DFT results

In2Pd3W (#123)
functional: r²SCAN
volume: 16.6 Å³ per atom

Al3CuNi2 (#164)
functional: r²SCAN
density of states within about 0.2 eV of the Fermi level: 0.251 states/eV per atom

Ir3In (Pm-3m)
functional: HSE
calculated band gap: 0.00 eV

Ta3ZrSi4Te4 (#107)
functional: HSE06+D3(BJ)
calculated band gap: 0.00 eV

MnP-type NiSi (Pnma), +2.25% uniaxial strain along [010]
functional: GGA-PBEsol
density of states within about 0.2 eV of the Fermi level: 0.246 states/eV per atom
energy relative to the unstrained cell: 2.464 meV/atom
uniaxial stress, positive in tension: 3.074 GPa

CdCN2 (#166), (0001) in-plane biaxial strain of +0.5%
functional: GGA-PBEsol
remark: without LO-TO splitting
top optical phonon: 2012 cm⁻¹

YHBrI (#186), uniaxially strained by -1% along [0001]
functional: r2SCAN+D3(BJ)
remark: without LO-TO splitting
top optical phonon: 1009 cm⁻¹

GaAlAsSb (Pmc21), +0.5% biaxial strain in the (100) plane
functional: GGA-PBEsol
volume: 25.9 Å³ per atom

Ga3BP4 (#115), (001) in-plane biaxial strain of +2.25%
functional: HSE
remark: without LO-TO splitting
top optical phonon: 645 cm⁻¹

Fe2WZr (#123)
functional: r²SCAN
energy of formation: 0.14 eV per atom

Ba2LiO2Br (R-3m)
functional: r²SCAN
lowest optical phonon at the zone centre (negative if imaginary): 41.04 cm⁻¹
mean electronic relative permittivity: 3.174
long-wavelength refractive index (mean over directions): 1.782
birefringence (extraordinary less ordinary index): -0.127

SnMg4GeO8 (#216)
functional: GGA-PBEsol
Poisson's ratio (Hill average): 0.284
longitudinal speed of sound in a polycrystal: 7.511 km/s
transverse speed of sound in a polycrystal: 4.124 km/s
elastic Debye temperature: 620.6 K

Y2Pd4SnSi3 (Amm2), on the lattice of Y2Mn4SnSi3
functional: PBEsol+DMFT
largest lasting moment of a d shell in the paramagnet: 0.026 μB
largest instantaneous moment of a d shell: 0.739 μB
mass enhancement of the quasiparticles: 1.015

BiS2 (P-1)
functional: PBEsol+D3(BJ)
remark: doubtful: it includes the strain energy of another functional's geometry
energy of formation: -0.36 eV per atom

double perovskite ScBa2SbO6, (001) in-plane biaxial strain of +2.25%
functional: SCAN
energy relative to the unstrained cell: 12.60 meV/atom
mean in-plane stress, positive in tension: 6.435 GPa

ZrLi2Na2O4 (#12)
functional: SG4
mean electronic relative permittivity: 3.307
long-wavelength refractive index (mean over directions): 1.818

PdCo3GeSi3 (#146)
functional: PET-OMat-S (machine-learned potential)
shear modulus (Hill average): 71.70 GPa
Young's modulus (Hill average): 190.1 GPa
elastic constant C11: 276.5 GPa
elastic constant C12: 132.9 GPa
elastic constant C13: 129.0 GPa
elastic constant C33: 297.4 GPa

GaCuNi (#38)
functional: GGA-PBEsol
remark: without LO-TO splitting
top optical phonon: 328 cm⁻¹

Mo2Nb (#67)
functional: HSE
density of states within about 0.2 eV of the Fermi level: 0.478 states/eV per atom

BiTi3 (#194)
functional: PET-MAD-S 1.6 (machine-learned potential)
highest zone-centre vibration of the computed cell: 283.0 cm⁻¹

alpha-MoTe2, under +3.6% shear between [11-20] and [0001]
functional: HSE
calculated band gap: 1.19 eV
measured: unstrained MoTe2 (2H, P63/mmc): band gap 1.0 eV (indirect, bulk)

YPt2Au3 (Imm2)
functional: r2SCAN+SOC
energy of formation: -0.64 eV per atom

SrRbCsSe2O8 (#160)
functional: HISS
calculated band gap: 7.18 eV

K2NaBi (P63/mmc)
functional: r2SCAN-L
volume: 39.3 Å³ per atom